## Nb3Te2 (I4/mmm), -2% biaxial strain in the (001) plane
LDA (VWN) results
N(E) within ~0.2 eV of EF: 0.473 states/eV per atom

## monoclinic ordered HgS0.25Se0.75 (Cm, #8)
MACE-MPA-0 (machine-learned potential) results
bulk modulus: 41 GPa